Compound, System, Functional, Remark, Result
non-crystalline SiO₂ with 4.1 surface OH per nm², "reaction O-H* + (O)2SiH(NMe2)* → (O)3SiH* + HNMe2 (later ligand exchange; following O-H* + SiH(NMe2)3 → O-SiH(NMe2)2* + HNMe2 and then O-H* + O-SiH(NMe2)2* → (O)2SiH(NMe2)* + HNMe2; the grafted Si is bonded to two O of the surface), slab model with a 1.45 nm² lateral cell", RPBE//r2SCAN+rVV10, not checked against measurements; one patch of a glass that a learned potential made, "reaction energy including product desorption, at the best site found 0.48 eV"
melt-quenched amorphous InGaZnO₄ (quench rate 270 K/ps), "Ga atom (with a share of the trapped electrons; neighbours O at 1.85, 1.92 and 1.95 Å; nearest metal In at 2.62 Å; 2.16 Å from the defect) at an O vacancy holding one H (charge -1; as H on metal; the missing O was bonded to 1 In, 1 Ga and 2 Zn; nearest metals Zn at 1.8 Å, In at 2.0 Å, Ga at 2.2 Å, Zn at 2.3 Å and In at 3.4 Å)", r2SCAN meta-GGA, "not checked against measurements; a learned potential made the glass; it may ionize in a larger cell; metals trap two of the electrons, and in HSE06 such forms are almost never as stable as charge +1; includes a lasting rearrangement of the glass; without the cell's charged background, about 0.2 eV higher per unit of positive charge; with the core hole its sign may differ", initial-state ΔBE(Ga 1s) vs. the Ga mean in the defect-free film -0.14 eV; defect-induced initial-state shift in the Ga 1s binding energy of the same atom -0.31 eV